Relaxed structures from a DFT study of an O vacancy near the interface of amorphous La2O3 on amorphous HfO2

They can include metastable forms and reference structures, such as a clean host or a free molecule. Learned potentials proposed many of the starting structures, and made any amorphous part.

A periodic cell (Hf80La72O267, charge -2), relaxed in HSE06:
419
Lattice="11 11 0 -11 11 0 0 0 24.8596" pbc="T T T"
La 1.835 9.365 0.03
La -9.062 9.171 0.112
O 4.379 6.168 0.33
Hf -1.297 7.168 0.32
O 4.466 17.166 0.301
Hf -1.446 18.106 0.338
O -2.788 13.205 0.366
O 8.263 13.258 0.38
La 1.097 15.788 0.434
La 1.179 4.798 0.461
O 0.586 7.499 0.838
La -3.437 10.568 0.83
O 0.498 10.929 0.799
O -10.293 10.849 0.851
O 0.448 18.5 0.874
La 7.616 10.51 1.008
La -6.581 12.891 1.08
La 4.525 12.963 1.126
La -3.529 4.459 1.444
O -2.189 8.574 1.371
O 0.283 2.945 1.515
O -5.098 8.674 1.484
O 0.289 13.954 1.497
La -3.462 15.279 1.547
O -2.286 19.451 1.492
O -1.52 5.634 1.62
O 5.78 8.547 1.614
O -1.505 16.532 1.62
O -8.148 8.489 2.069
O 2.498 9.309 2.122
O -4.97 11.564 2.265
O 6.089 11.501 2.432
O -6.775 14.57 2.534
O 4.79 14.65 2.675
La 4.034 16.849 2.742
O 1.531 5.511 2.768
O 1.575 16.514 2.802
La 4.082 5.824 2.914
O 3.309 12.037 2.905
O -4.571 5.991 2.991
La 0.954 11.597 2.954
La -10.257 11.707 2.966
O -7.765 11.697 3.102
La -6.408 9.721 3.155
O -4.563 16.639 3.167
La 4.489 9.844 3.317
La 0.821 18.774 3.286
La -3.11 7.803 3.388
La 1.106 7.876 3.403
O 9.36 11.197 3.353
O -2.88 3.594 3.523
La -0.381 4.183 3.542
La -3.329 18.586 3.484
O -1.38 11.169 3.576
O -2.809 14.376 3.581
La -0.345 14.985 3.595
La -3.409 12.13 4.038
La 7.574 12.396 4.097
O 3.241 7.54 4.383
O -1.068 7.783 4.447
O 1.039 20.871 4.385
O 1.032 2.493 4.485
O -4.272 9.462 4.49
O 1.161 13.446 4.542
O -1.216 18.751 4.452
O 6.303 8.901 4.632
La -7.454 13.583 4.552
O 1.201 10.033 4.702
La 3.665 13.537 4.654
La -4.517 4.722 5.019
O -7.014 8.338 5.046
O 4.111 16.087 4.994
O 4.207 4.78 5.161
O -5.174 13.159 5.327
La -4.426 15.421 5.358
La 9.913 9.969 5.652
La -1.055 10.088 5.708
O 5.959 13.587 5.684
O -0.738 4.395 5.788
O -3.582 6.691 5.786
O -0.704 15.297 5.812
O -3.535 17.459 6.01
La -8.3 10.306 6.154
O -2.573 11.808 6.22
O 8.534 11.808 6.176
O 0.881 18.476 6.437
La 2.777 6.371 6.501
La -5.135 8.384 6.469
La 2.55 10.475 6.513
La -1.305 6.504 6.583
La -1.217 17.412 6.623
La 2.87 17.391 6.596
O 0.799 7.595 6.659
O -8.143 12.817 6.733
La 0.58 2.607 6.845
La 5.854 8.053 6.751
O 2.872 12.909 6.907
La 0.61 13.647 6.936
O -5.886 10.481 7.132
O -10.358 10.703 7.091
O 0.401 10.987 7.35
La 6.702 12.048 7.487
La -4.385 12.241 7.462
O 1.776 4.459 7.65
O 3.636 8.667 7.588
O -1.585 19.645 7.641
O -1.833 8.752 7.725
O -7.827 8.63 7.825
O 1.848 15.55 7.757
O -4.509 14.554 7.886
O 4.414 5.721 8.018
O 4.618 16.608 8.061
La -7.078 14.411 8.232
La 4.069 14.35 8.388
La 0.72 19.809 8.513
La 0.521 8.799 8.598
O 6.523 13.977 8.841
O -1.324 5.865 8.862
O -1.285 16.692 8.907
O -5.056 8.139 9.117
O 0.545 2.326 9.265
O 6.121 7.674 9.449
La -6.572 9.996 9.364
O 0.419 13.432 9.392
La 8.062 8.994 9.505
La -3.359 15.883 9.535
La 4.472 9.712 9.566
O -3.614 11.149 9.557
O 7.606 11.322 9.594
O 4.464 12.026 9.595
O -6.452 12.393 9.557
La -3.215 4.764 9.68
La -2.958 8.93 9.752
La 0.596 4.848 9.899
O 2.171 10.156 9.883
La 0.752 15.915 9.889
O 1.778 7.059 9.951
O -8.811 10.307 9.978
La 4.177 17.641 10.044
O 1.882 18.044 9.983
La 4.074 6.372 10.146
La -1.31 11.987 10.145
La 9.78 11.98 10.251
O -0.643 20.659 10.326
O 2.903 3.972 10.404
O -0.749 9.582 10.44
O 2.929 14.745 10.414
O -2.46 14.037 10.491
O -1.654 3.491 10.645
La 2.146 12.324 10.641
La -8.811 12.438 10.659
La 6.178 12.817 11.13
O -5.157 15.241 11.126
O 5.854 15.135 11.246
La -4.741 12.873 11.266
O 3.939 8.483 11.602
O -7.011 8.587 11.593
O -3.174 5.977 11.748
La 1.39 8.759 11.749
La 1.399 19.844 11.731
O -2.904 16.624 11.976
O 8.37 12.235 12.146
O 0.152 1.366 12.239
O -2.613 12.076 12.174
O 0.082 12.395 12.164
O -3.384 9.453 12.339
O 7.665 9.555 12.314
O 3.811 12.603 12.333
O -0.152 18.163 12.33
O -0.172 7.101 12.387
O -7.153 12.633 12.361
O 0.988 15.688 12.383
O 4.405 16.907 12.385
O 0.971 4.666 12.458
O 4.375 5.836 12.506
La -1.506 14.253 12.798
La 3.178 14.859 12.778
La -1.341 3.247 12.927
La 3.126 3.846 12.859
Hf -4.625 5.157 12.894
Hf -4.613 16.123 12.894
La -2.303 18.666 13.002
La -2.296 7.637 13.121
O -8.959 10.683 13.238
O 2.01 10.692 13.181
O -3.855 14.234 13.329
Hf -6.758 7.702 13.365
Hf 4.256 7.668 13.405
O 7.25 14.348 13.404
O 2.24 7.497 13.627
Hf -3.013 10.891 13.628
Hf 8.022 10.992 13.597
O -4.992 11.741 13.589
O 6.023 11.785 13.587
O 2.238 18.502 13.587
O -4.761 7.196 13.721
O 6.28 7.181 13.651
Hf 0.753 17.167 13.773
Hf 0.766 6.163 13.853
Hf -7.124 11.36 13.978
Hf 3.856 11.377 13.972
Hf 0.374 11.606 14.048
Hf 0.424 0.569 14.136
O -1.159 9.896 14.115
O 9.863 9.889 14.126
O 4.413 9.447 14.432
O -6.576 9.441 14.451
O -1.391 12.595 14.538
O -5.749 15.338 14.528
O 5.212 15.366 14.499
O -1.405 1.506 14.555
O 1.333 2.284 14.65
O 1.393 13.246 14.581
O -0.418 15.552 14.67
O -0.395 4.574 14.755
O -3.089 5.843 14.846
O 2.4 5.019 14.92
Hf 6.289 13.451 14.944
O 2.386 16.024 14.865
O -3.133 16.795 14.881
O -0.68 7.254 15.043
Hf -4.734 13.408 14.971
O -0.721 18.229 14.988
O -6.827 12.982 15.062
O 4.198 12.984 15.057
O -3.345 8.976 15.441
O 7.644 8.976 15.448
O -6.541 7.06 15.508
O 4.504 7.051 15.494
O -3.496 11.75 15.648
O 7.487 11.776 15.669
Hf -4.429 7.129 15.778
Hf 6.602 7.13 15.766
O -8.281 10.867 15.915
O 2.737 10.871 15.908
Hf 1.124 14.682 15.901
Hf 1.128 3.707 16.007
Hf -1.294 19.931 16.037
O -2.917 3.318 16.081
Hf -1.274 8.961 16.053
O -0.014 11.013 16.148
O -2.957 14.286 16.051
Hf 4.108 15.902 16.124
Hf -1.584 16.455 16.125
O -0.01 0.028 16.195
Hf 4.147 4.875 16.154
Hf -1.606 5.455 16.17
Hf -7.05 9.11 16.43
Hf 3.965 9.127 16.433
O -5.866 11.04 16.493
O 5.132 11.024 16.51
Hf 9.281 12.445 16.648
Hf -1.716 12.467 16.632
O 2.896 14.43 16.847
O 2.917 3.42 16.891
O 0.399 5.665 16.903
O -5.556 14.006 16.878
O 5.457 14.01 16.872
O 0.412 16.665 16.861
O -2.325 7.204 17.049
Hf -4.162 10.27 17.049
O -2.323 18.201 17.031
Hf 6.841 10.267 17.055
O -0.306 13.915 17.136
O -0.316 2.893 17.189
O -5.079 5.571 17.22
O 2.242 8.386 17.194
O -5.231 8.469 17.224
O 5.769 8.46 17.236
Hf -7.247 12.515 17.177
Hf 3.773 12.531 17.167
O -5.07 16.567 17.235
O 2.229 19.375 17.192
O -2.162 10.46 17.418
O 8.839 10.453 17.43
Hf 1.446 10.362 17.529
O 3.351 6.043 17.64
Hf -9.565 10.338 17.554
O 3.338 17.035 17.649
O -0.152 8.957 17.724
O -0.168 19.941 17.716
Hf -3.89 14.666 17.847
Hf 7.115 14.644 17.868
O 1.845 12.385 18.027
O -2.248 15.898 18.019
O -2.259 4.902 18.059
O -9.164 12.367 18.062
O -3.091 12.826 18.191
O 7.929 12.816 18.216
Hf 1.437 6.607 18.31
O -7.515 10.322 18.259
O 3.485 10.335 18.27
Hf 1.416 17.591 18.301
O 1.419 4.514 19.011
Hf -6.181 6.237 18.986
Hf 4.826 6.261 18.991
O -4.762 10.335 18.984
O 6.243 10.33 19.001
O 1.411 15.531 19.014
O -0.88 12.071 19.128
O -6.4 12.697 19.138
O 4.604 12.702 19.148
O -0.874 1.034 19.208
Hf 0.559 2.632 19.19
Hf -2.122 6.544 19.194
O -2.546 8.527 19.212
O 8.456 8.505 19.222
Hf 0.573 13.646 19.154
Hf -2.13 17.523 19.186
Hf -1.155 10.031 19.309
Hf 9.845 9.996 19.339
O 0.922 10.323 19.543
O -0.15 6.971 19.629
O -10.076 10.256 19.564
O -0.169 17.97 19.628
O -4.168 6.519 19.652
O -4.165 17.528 19.652
O -3.991 14.429 19.847
O 4.43 4.566 19.855
Hf -6.544 10.807 19.942
O 7.01 14.402 19.866
O 4.413 15.553 19.864
Hf 4.467 10.813 19.956
O 2.719 6.651 20.076
O 4.782 7.948 20.111
O -6.24 7.951 20.061
Hf -4.339 8.634 20.139
O 2.703 17.648 20.087
Hf 6.678 8.646 20.171
O -1.072 3.31 20.322
Hf -2.566 12.881 20.339
O -1.063 14.327 20.291
Hf 8.436 12.852 20.376
Hf 2.423 4.693 20.838
O 8.45 10.736 20.799
O -2.525 10.78 20.759
O 1.705 13.628 20.836
Hf -5.762 13.854 20.795
Hf 5.241 13.851 20.82
Hf 2.405 15.686 20.843
O 1.711 2.634 20.854
O 3.149 9.667 21.142
O -0.665 9.139 21.217
O -7.857 9.67 21.163
O -1.938 5.9 21.267
O -1.956 16.89 21.282
O -0.677 20.133 21.27
O -5.283 9.964 21.387
Hf 1.224 9.965 21.447
O 5.727 9.974 21.43
O 0.631 5.232 21.498
Hf -9.789 9.961 21.487
O 0.621 16.254 21.498
O -6.887 12.075 21.639
O -4.302 12.702 21.626
O 4.123 12.075 21.668
O 6.702 12.69 21.664
Hf -7.408 7.663 21.834
O -3.439 7.969 21.78
O 7.547 7.965 21.821
Hf -0.195 7.044 21.933
Hf 3.601 7.671 21.866
Hf -0.219 18.055 21.955
O -7.291 14.508 22.058
O 3.689 14.502 22.074
Hf -0.879 4.052 22.281
Hf -0.895 15.069 22.255
O -4.91 15.255 22.297
O 6.069 15.279 22.253
O -1.9 2.191 22.42
Hf -3.673 5.955 22.447
O 1.527 8.141 22.384
O -1.931 13.24 22.382
O 1.517 19.144 22.442
Hf -2.431 9.597 22.504
Hf -3.677 16.96 22.502
O 2.983 5.861 22.574
Hf 8.526 9.596 22.582
O 2.976 16.866 22.579
O -5.647 6.725 22.658
O 5.354 6.703 22.715
O 1.106 11.433 22.698
O -9.937 11.468 22.675
Hf -8.563 13.053 22.85
Hf 2.447 13.048 22.878
Hf -6.04 10.726 23.098
Hf 4.991 10.735 23.151
O -2.629 4.409 23.346
O 0.649 14.155 23.344
O 0.634 3.137 23.371
O -1.272 8.152 23.36
O -2.619 15.416 23.392
O -1.339 19.108 23.39
Hf -3.769 13.605 23.468
Hf 7.272 13.579 23.504
Hf 4.473 4.78 23.648
O -6.916 8.835 23.643
Hf 4.476 15.789 23.611
O -0.408 5.793 23.651
O 4.076 8.851 23.664
O -0.421 16.788 23.655
O -4.321 9.461 23.779
O 6.676 9.442 23.875
O -1.995 10.829 23.893
O 9.036 10.759 24.023
O -7.664 11.591 24.098
O 3.363 11.632 24.132
O -4.976 12 24.174
O 6.072 11.981 24.25
O 3.055 3.434 24.443
O -3.597 6.639 24.386
O 3.074 14.481 24.501
O -3.618 17.631 24.45
La -0.547 1.475 24.594
Hf -5.304 7.774 24.603
La -0.593 12.533 24.572
Hf 5.644 7.762 24.677
O 5.879 14.663 24.687
O -5.147 14.647 24.75
